First-principles data

gaseous GeBr2I2, name: dibromodiiodogermane by CCSD(T)//ωB97X-D3(BJ) (remark: not checked against measurements) → IP_ad 9.41 eV, adiabatic EA 2.44 eV
bare Co(0001), O atom (in ClMoO2; bonded to Mo) of reacted MoO2Cl2 (split into ClMoO2 (on Co) and Cl (on Co)), coverage 1.19 per nm² by r2SCAN+rVV10 (remark: other products may be lower) → oxygen–molybdenum bond length 1.68 Å, vertical distance above the highest heavy atom of the adsorbate-free surface 3.1 Å
gas-phase dissociative electron attachment e⁻ + Co(acac)2 → Co(acac) + acac⁻, acac: acetylacetonato by B2GP-PLYP-D3(BJ)//ωB97X-D3(BJ) (remark: not checked against measurements; spin-contaminated; an electronic state is unsure) → thermodynamic threshold energy at 0 K 2.33 eV
gas-phase dissociation Mo(CO)3(CNMe)⁻ → Mo(CO)3 + CNMe⁻ (as loosely held pieces), CNMe: methyl isocyanide by ωB97M-V//ωB97X-D3(BJ) (remark: not checked against measurements) → dissociation energy (T = 0 K) 2.94 eV
amorphous Ga₂O₃, H atom (neighbours Ga at 1.57 Å (which has 4 O); nearest O at 2.47 and 2.57 Å) at interstitial H (charge -1; as H on metal; nearest metals Ga at 1.6 Å, Ga at 2.8 Å, Ga at 2.9 Å, Ga at 3.0 Å and Ga at 3.2 Å) by HSE06 on r2SCAN geometries (remark: such values missed their lab check, which had only other elements; a learned potential made the glass; usually not the lowest form at this charge) → nuclear quadrupole coupling constant C_Q of ²H 0.070 MHz, asymmetry parameter η of the electric field gradient tensor 0.09
monoclinic GaInO₄Zn (space group P2/m, No. 10), Li_Zn–Hᵢ pair, cation-ordered cell, M = 1 μB at charge +1, M = 0 μB at charge 0 by DD-r2SCAN (remark: such barriers missed their lab check, and real ones can be far lower) → ΔEb for electron capture, q = +1 (classical, from potential energy curves along the configuration coordinate) 0.71 eV
Mg-doped wurtzite ZnO with Mg on 50% of cation sites, no applied stress, one SQS realization with cell contents Zn₂₄Mg₂₄O₄₈ by HSE (remark: the same calculation in r2SCAN+rVV10 missed its lab check) → εxx^∞ (x ⊥ c) 3.17, optical dielectric constant along the c-axis 3.22
hexagonal Sn₄Zr₅ (space group P6₃/mcm, No. 193), structure optimized with r2SCAN by HSE → average Fermi velocity 4.53 ×10⁵ m/s
interstitial O in amorphous In-Ga-Zn oxide (In:Ga:Zn = 1:2:1), at a site where it rests at charge 0 as a peroxide ion, with O bonded to In at 2.14 Å, In at 2.20 Å, and O bonded to Zn at 2.01 Å, Zn at 2.21 Å, In at 2.25 Å, Fermi level at the conduction band minimum, against ½O2 by r²SCAN (remark: a learned potential made the glass; not checked against measurements, and a related check on crystals missed; one site in one model) → charged-state formation energy (q = 0) 0.56 eV, charged-state formation energy (q = -2) -0.83 eV
encounter complex of ZnCl₂ and SiF₂ preceding the gas-phase insertion that yields Zn(SiClF₂)Cl, multiplicity: singlet by r2SCAN-D4//ωB97X-D3(BJ) (remark: not checked against measurements) → ΔH_298 with respect to the isolated reactants -44.0 kJ/mol
nonpolar o-phase (Pbcn) HfO₂ (111) film with 5 layers of metal ions and vacuum on both sides, Miller indices referred to a 4.9 × 5.7 × 5.2 Å cell, under +1.5% biaxial strain, clean surfaces by one-shot HSE06 on r2SCAN+rVV10 orbitals and geometries (remark: not checked against measurements) → surface energy γ (mean of both faces, relative to the equally strained crystal) 1.35 J m⁻², E − E_bulk(monoclinic P21/c, unstrained) 496.5 meV per cation, energy of the bulk counterpart under the same strain above the strain-free bulk P21/c phase 80.0 meV per cation
amorphous MgSiO3, reaction Si-O + NH3 → Si-NH2 + H-O of one molecule with one Si-O bond, at one 1.62 Å bond picked as typical, with the attacked Si bonded to 4 O, and the leaving O to 1 Si and 3 Mg at angles of 80°, 128° and 139° to the bond by rev-vdW-DF2 on r2SCAN+rVV10 geometries (remark: the same calculation in r2SCAN+rVV10 missed its lab check on reaction energies; a learned potential made the glass; other bonds change too; the search is unsure in glasses with a metal; includes a settling of the glass itself; counted from a lower form of the glass) → ΔE_rxn (vs. free molecule + empty glass, negative = favourable) 1.97 eV
W_Se defect in a free-standing 2H-WSe₂ monolayer by rev-vdW-DF2 → ground-state charge for electron chemical potential at midgap 0.00 e
Ba-substituted polar orthorhombic HfO₂ with Ba on 3.12% of cation sites and 1.56% of the O sites vacant to compensate it, no applied stress, one SQS realization with cell contents Hf₃₁BaO₆₃ by r2SCAN+rVV10 (remark: not checked against measurements) → BH 211 GPa, GH 112 GPa
(314̄3) twin boundary in WC-type TaN by r²SCAN (remark: not checked against measurements) → single-crystal cleavage work parallel to the boundary planes 6.88 J m⁻²
amorphous WO3 with 4.1 OH per nm² (a model of tungsten's native oxide), reaction O-H* + MoO2Cl2 → O-MoO2Cl* + HCl at a full inhibitor layer of bis(dimethylamino)dimethylsilane (bound by SiMe2(NMe2)2 + 2 H* → SiC4H13N* + C2H7N; 2.0 per nm²), less one molecule per cell,, 1.46 nm² cell by r2SCAN+rVV10 (remark: not checked against measurements; from a constrained structure, not a true saddle; one patch of a glass that a learned potential made) → TS energy relative to separated reactants -0.80 eV, transition-state energy relative to the adsorbed state 0.63 eV, ΔE‡ shift of the TS level by the inhibitor (inhibited − uninhibited, best site on each) -0.51 eV
gaseous FeCp(NH2), name: amido(cyclopentadienyl)iron by ωB97M-V//ωB97X-D3(BJ) → energy change of the anion on relaxation from the neutral geometry -0.07 eV
interstitial F in amorphous In-Ga-Zn oxide (In:Ga:Zn = 3:1:2), mean over sites, Fermi level at the conduction band minimum, against ½F2 by HSE06 (relaxed in HSE06) (remark: a learned potential made the glass; not checked against measurements) → charged-state formation energy (q = -1) -2.99 eV
solid Zr(C5Me5)(BH4)2Cl, P21/c molecular crystal with 4 formula units in the primitive unit cell by PBE0-D4//rev-vdW-DF2 (remark: the same calculation in rev-vdW-DF2 missed its lab check on differences between like compounds) → static energy of sublimation ΔE_sub, phonons and molecular vibrations excluded 92.1 kJ/mol, enthalpy of sublimation at 298 K, estimated as the static sublimation energy minus 2RT 87.2 kJ/mol, D4 contribution to ΔE_sub (static) 92.3 kJ/mol
gaseous AsBr3, name: arsenic tribromide by binary-encounter-Bethe (BEB) theory on Hartree-Fock orbitals with an ωB97M-V threshold (remark: not checked against measurements) → total electron impact ionisation cross-section at 12 eV 0.572 Å², total electron impact ionisation cross-section at 15 eV 2.92 Å², total electron impact ionisation cross-section at 20 eV 6.96 Å², total electron impact ionisation cross-section at 30 eV 11.6 Å², total electron impact ionisation cross-section at 50 eV 14.8 Å², total electron impact ionisation cross-section at 70 eV 15.0 Å²
second transition state in the aqueous cleavage of the Si-H bond of Si(GeH3)(OH)2-H (a cluster model of SiGe) by HF, 3 further explicit waters, etchant at 1 mol/L, associative path; at this point: Si-H breaks and H transfer by ωB97M-V/SMD//B3LYP-D4 → bond order (Wiberg) of the Si–H linkage to the departing fragment 0.35, partial charge on the central Si from IAO population analysis 1.49 e, q_IAO(leaving H) -0.26 e
reaction Al(N(CH3)2)3* → Al(N(CH3)2)2* + N(CH3)2* on Al-terminated Al3Ti(110) by harmonic transition-state theory on optB88-vdW//rev-vdW-DF2 (remark: the same calculation in rev-vdW-DF2 missed its lab check on barriers; the saddle has no imaginary mode on a rigid slab; the barrier may be too low, as DFT didn't follow the whole path) → log₁₀ of the forward rate constant kf (s⁻¹) at 200 °C 5.8, log₁₀ of the forward rate constant kf (s⁻¹) at 300 °C 7.1, log₁₀ of the forward rate constant kf (s⁻¹) at 400 °C 8.0, log10 of the reverse rate coefficient in s⁻¹ per surface site at 300 °C, for unit coverages of the reacting species 3.4, log10 of the reactive sticking coefficient at 300 °C 0.0
the gas-phase dissociation TaF(OH)⁺ → TaF + OH⁺ by ωB97M-V//ωB97X-D3(BJ) (remark: not checked against measurements) → dissociation energy (T = 0 K) 11.01 eV
gas-phase reaction TiBr4 → TiBr3 + Br by RPBE//PBE0-D3(BJ) (remark: not checked against measurements) → reaction enthalpy at 298 K 312.6 kJ/mol
gas-phase reaction Nb(NtBu)(OMe)3 → Nb(NtBu)(OMe)2 + OMe by a collision-limit estimate on r2SCAN-D4//PBE0-D3(BJ) (remark: not checked against measurements) → log10 of the upper-bound first-order rate constant (s⁻¹) in the high-pressure limit at 200 °C -26.9, log10 of the upper-bound first-order rate constant (s⁻¹) in the high-pressure limit at 300 °C -18.7, log10 of the upper-bound first-order rate constant (s⁻¹) in the high-pressure limit at 400 °C -12.9
methylated a-SiO₂ (SiOCH model) with 2.8 Si-CH₃ and 1.4 OH per nm², tricarbonyl(trimethylenemethane)ruthenium adsorbed, in-plane cell area 1.45 nm² by r2SCAN+rVV10 (remark: one patch of a glass that a learned potential made; the slab may have a lower form) → change in the surface-normal dipole moment per cell on adsorption, positive if its positive end is on the vacuum side -0.12 e Å, zero-point energy correction to the adsorption energy 0.03 eV, entropy of adsorption in the harmonic approximation at 250 °C and 1 bar -182 J/(mol K)
C-type O₃Y₂, point defect V_Y, charge +2, spin 3/2, on the Y site with 6 O at a mean 2.28 Å, about C2 symmetry, nucleus: O with 3 Y at 2.17 to 2.23 Å, 3.13 Å from the atom with the most spin, mean of 2 alike by HSE (remark: the state is in doubt; the ground state is unsure) → p contribution to the site's PAW-sphere spin magnetisation 0.049 electrons
gaseous GaFCl2⁻, doublet, anion of: dichlorofluorogallium by ωB97X-D3(BJ) → d(Ga–F) 1.816 Å, distance from central Ga to ligand Cl 2.259 Å, Cl-Ga-Cl bond angle 108 degrees, θ_min(Cl–Ga–F) 106 degrees, max. bond angle Cl-Ga-F 107 degrees
interstitial O at the (101)[010] symmetric tilt grain boundary in θ-CuAl2, one solute atom per 0.92 nm² by r²SCAN (remark: not checked against measurements; a lower structure of the clean boundary exists) → segregation energy at the most stable site, relative to an interstitial site in bulk CuAl₂ (negative = favourable) -0.54 eV
the gas-phase dissociative electron attachment e⁻ + GeH3(NCO) → GeH2(NCO)⁻ + H by CCSD(T)//ωB97X-D3(BJ) (remark: not checked against measurements) → thermodynamic threshold energy at 0 K 1.13 eV
rhombohedral Al₅Mo (space group R3̄c, No. 167), 0.2 atomic percent excess molybdenum by PBEsol + transition-state theory with r2SCAN vibrations (remark: the same calculation in r2SCAN missed its lab check on diffusion in compounds; a lower path may exist) → activation energy for net-transport (non-tracer) diffusion of whole formula units in the basal plane at 300 °C 2.11 eV, base-10 logarithm of the in-plane (basal) formula-unit diffusion coefficient for net, non-tracer transport, in cm²/s, at 100 °C -31.6, base-10 logarithm of the in-plane (basal) formula-unit diffusion coefficient for net, non-tracer transport, in cm²/s, at 300 °C -21.7, base-10 logarithm of the in-plane (basal) formula-unit diffusion coefficient for net, non-tracer transport, in cm²/s, at 400 °C -18.9
PtSi (space group Pnma), P on Si's site by PBEsol + defect scattering theory (remark: not checked against measurements; the crystal distorts easily, so it may depend on the cell) → direction-averaged residual resistivity per atomic percent in the dilute limit 8.61 μΩ cm per at.%, specific residual resistivity along the a axis (dilute limit) 9.13 μΩ cm per at.%, b-axis residual resistivity per atomic percent in the dilute limit 7.46 μΩ cm per at.%, Δρ0,c per at.% in the dilute limit 9.24 μΩ cm per at.%